At the PBEsol level, orthorhombic La$_{2}$Ni$_{3}$PtSi$_{2}$Ge$_{2}$ in I2$_{1}$2$_{1}$2$_{1}$ shows a V/N of 16.6 A^3/atom.